According to MS-PBEl, Al5PAs3Sb [Imm2] has an E_f of -0.48 eV/atom.
According to DFT-PBEsol, CrMn2Pd [Fm-3m, #225] (remark: doubtful) has an E_f of 0.12 eV/atom.
At the DFT-PBEsol level, Ba2Au2AsSb [P-6m2, #187] shows an E_f of -0.91 eV/atom.
According to DFT-HSE06, Ba2TaTiO6 [P4/mmm, #123] has an E_f of -3.11 eV/atom.
At the PET-OMat-S+D3(BJ) (machine-learned potential) level, Na2LiCu3C6 [R32] shows an E_f of 0.40 eV/atom.
According to DFT-HSE06, Zr3TiPd12 [P-3m1] has an E_f of -0.94 eV/atom.
According to DFT-r2SCAN, V4CrCN4 [I4mm, #107] (remark: doubtful: it includes the strain energy of another functional's geometry) has an E_f of -0.99 eV/atom.
At the PET-OMat-S (machine-learned potential) level, Ir4Rh2NiAl7 [C2/m, #12] shows an E_f of -0.94 eV/atom.
At the DFT (LDA) level, Rb2HgF6 [Fm-3m] shows an E_f of -1.95 eV/atom.
According to DFT-r2SCAN, Ca3Ga2O6 [I4/mmm, #139] has an E_f of -2.71 eV/atom.
According to DFT-HSE06, SrRuO3 [P63mc] has an E_f of -1.70 eV/atom.
According to DFT-PBEsol, ZrPd6Bi [P4/mmm] has an E_f of -0.55 eV/atom.
At the rev-vdW-DF2 level, PtZrSe3Te [Pm] shows an E_f of -0.75 eV/atom.
According to DFT (LDA), Ti2Ru3Ni2Al3 [P4mm, #99] (remark: doubtful: it includes the strain energy of another functional's geometry) has an E_f of -0.68 eV/atom.
At the DFT (LDA) level, K3Ba6SbAs2O3 [C2/m] (remark: doubtful: it includes the strain energy of another functional's geometry) shows an E_f of -1.75 eV/atom.
According to SevenNet-0+D3(BJ) (machine-learned potential), C6H18B3Cl6N3Ge3 [R3c, #161] has an E_f of -0.57 eV/atom.